First-principles data

hydroxylated α-quartz SiO$_{2}$(0001) (9.7 geminal OH/nm²), C atom (in C12H31N4W; bonded to N and 3 C; one of 2 alike) of reacted W(NtBu)2(NMe2)2 (turned into C12H31N4W (with H from the slab, on O)), coverage 0.70 per nm² by HSE06 ΔSCF on r2SCAN+rVV10 geometries (remark: not checked against measurements; other products may be lower) => core-level C 1s binding-energy shift (relative to C bonded to N and 3 C in gaseous W(NtBu)2(NMe2)2) 0.29 eV